First-principles data

Compound; Space group; Method; Result; experimental value
HoMg2S3; P-3m1; r2SCAN+rVV10; "density 4.64 g/cc; energy above the convex hull of competing phases 72 meV per atom; total density of states (TDOS) at EF 0.19 per eV per atom"; -
HfOSe; P213; r2SCAN+rVV10; "density 9.38 g/cc; energy above the convex hull of competing phases 46 meV per atom; cohesive energy (E_coh) 6.74 eV atom⁻¹"; -
NaInTe2; R-3m; r2SCAN; "density 5.37 g/cc; energy above the convex hull of competing phases 47 meV per atom; cohesive energy (E_coh) 2.71 eV atom⁻¹"; -
HfN2; Pa-3; r2SCAN; "density 10.26 g/cc; energy above the convex hull of competing phases 511 meV per atom; cohesive energy (E_coh) 6.26 eV atom⁻¹"; -
Pt6AsTe3; R3m; r2SCAN; "density 13.12 g/cc; energy above the convex hull of competing phases 48 meV per atom; cohesive energy (E_coh) 4.65 eV atom⁻¹; total density of states (TDOS) at EF 0.31 per eV per atom"; -
MgSiN2; Pmc21; r2SCAN; "density 3.16 g/cc; energy above the convex hull of competing phases 73 meV per atom; cohesive energy (E_coh) 5.29 eV atom⁻¹"; MgSiN2 (Pna21): density = 3140 kg/m³, or 3.14 g/cm³ (ceramic, 300 K)
Gd2ReMnB4; P2_1/m; r2SCAN; "density 9.68 g/cc; energy above the convex hull of competing phases 28 meV per atom; cohesive energy (E_coh) 5.91 eV atom⁻¹; total density of states (TDOS) at EF 0.42 per eV per atom"; -
ordered LiGa1.4Al0.6SnSb; Pmm2; r2SCAN+rVV10; "density 4.92 g/cc; energy above the convex hull of competing phases 47 meV per atom; cohesive energy (E_coh) 3.11 eV atom⁻¹; total density of states (TDOS) at EF 0.01 per eV per atom"; -